| crystal | system | method | shortest nonbonded distance from adsorbate C to surface H [Å] | largest change in C-H bond length on adsorption [Å] |
|---|---|---|---|---|
| CH4 adsorbate on MgO(111) hydroxylated to 13.1 bridging OH per nm² | not dissociated, surface concentration 1.09E14 cm-2 | r2SCAN+rVV10 | 2.80 | 0.002 |